First-principles data

## delafossite cuprous aluminate(11-20) surface [#166], d_slab = 5.7 Å
GGA-PBEsol results
computed lowest direct bandgap: 1.568 eV

## K2CdGeSe4 [I-42m]
r²SCAN results
enthalpy of formation: -1.0 eV per atom

## Ra2SrPo3 [P-3m1], (10-10) surface, 8.7 Å film
HSE results
valence band maximum below the vacuum level: 4.6 eV

## Ge2Bi2S5 [#164], nanosheet, 1 ML
mTASK results
computed band gap: 1.4 eV

## TiRhCu4 [F-43m], Nb substituting for Ti, 1 in 4
GGA-PBEsol results
ΔE_sub: 0.2 eV

## MgAuZn2 [I-4m2], (100) surface, 10.1 Å film
HSE results
remark: doubtful: it includes the strain energy of another functional's geometry
specific surface energy: 1.0 J/m2

## Sr2Ag2Ga [#15]
PET-OMAD-S (machine-learned potential) results
enthalpy of formation: -0.3 eV per atom

## OsO2Cl2, Se at the Cl position (Se(Cl)) in a sheet, site fraction 1/8
GGA-PBEsol results
density of states within about 0.4 eV of the Fermi energy: 0.573 states/eV per atom
spin polarization near the Fermi level: 1.48 %
cell spin magnetic moment: 0.973 Bohr magnetons
largest on-site spin moment: 0.152 Bohr magnetons

## MnFe2CoPt2 [#99]
PBEsol+DMFT results
computed band gap: 0.0 eV

## Pd6BBi2(1 1 1) surface [#225], d_slab = 4.8 Å
PET-OMAD-S (machine-learned potential) results
specific surface energy: 0.8 J/m2

## Zr2CoGe2 [#12], Hf at the Zr position (Hf(Zr)) (15-fold site), Hf doping level: 25%
r²SCAN+rVV10 results
density of states within about 0.4 eV of the Fermi energy: 0.608 states/eV per atom

## SrMnCr2O8 [#147], vanadium at the Cr position, site fraction 1/6
AM05 results
remark: not the ground state; doubtful: it includes the strain energy of another functional's geometry
ΔE_sub: -1.6 eV